{"formula": "CrB-type ThIr", "case": "Zn_Ir, sublattice concentration 1/12", "xc": "r2SCAN", "remark": "doubtful: the average over energy may be far from the value at the Fermi level itself, and can even change the other way", "D(E) averaged from about 0.4 eV below to about 0.4 eV above E_F [states/eV per atom]": 0.583}
{"formula": "Ta2W2Ge3Si5", "sg": "Pm", "case": "V_Ge (q = 0) (next to 2 Ge, 3 Si, 2 Ta and 3 W), simulation box of 24 atoms", "xc": "PBEsol", "D(E) averaged from about 0.4 eV below to about 0.4 eV above E_F [states/eV per atom]": 0.387}
{"formula": "zinc-blende AlAs", "sg": "F-43m", "case": "neutral As-on-Al antisite, 32-atom cell", "xc": "PBEsol", "average outward relaxation of the first-neighbor shell around the defect [Å]": 0.132, "maximum host-atom displacement [Å]": 0.132}
{"formula": "Ga7AlP2As6", "sg": "R3", "case": "Al_Ga (q = 0) (site 2 of 3), simulation box of 32 atoms", "xc": "PBEsol", "average outward relaxation of the first-neighbor shell around the defect [Å]": 0.000, "maximum host-atom displacement [Å]": 0.013}
{"formula": "Fe2Ni2B3", "sg": "C2/c", "case": "P_B (10-fold site), 8.33% P doping", "xc": "PBEsol", "remark": "doubtful: the average over energy may be far from the value at the Fermi level itself, and can even change the other way", "D(E) averaged from about 0.4 eV below to about 0.4 eV above E_F [states/eV per atom]": 0.736}
{"formula": "MoVS4", "sg": "P-6m2", "case": "Cl_S (next to 3 Mo), sublattice concentration 1/16", "xc": "LDA", "remark": "doubtful: it includes the strain energy of another functional's geometry", "ΔE_sub [eV]": 0.17}
{"formula": "Hf3ZrN4", "sg": "Pm-3m", "case": "V_Zr (q = 0), simulation box of 32 atoms", "xc": "PBE", "average outward relaxation of the first-neighbor shell around the defect [Å]": 0.035, "maximum host-atom displacement [Å]": 0.054}
{"formula": "TiVO3", "sg": "R3c", "case": "Pb_V, 25% Pb doping", "xc": "r2SCAN", "remark": "not the ground state", "total magnetization of the cell [Bohr magnetons]": 8.999, "maximum spin magnetic moment on a single atom [Bohr magnetons]": 2.397}